Simulation summary

| Formula | System | Functional | Remark | Shortest Cl-Rh distance [Å] | Shortest Cl-Cl distance [Å] | Bader charge of the Cl solute [e] | Expansion normal to the boundary, relative to the clean one [Å] |
|---|---|---|---|---|---|---|---|
| Cl at the (114)[1-10] Σ9 STGB of fcc Rh | substitutional at Rh site, 3.26 solute atoms/nm² | r2SCAN meta-GGA | the solute changed the boundary's structure | 2.41 | 2.69 | -0.38 | 0.08 |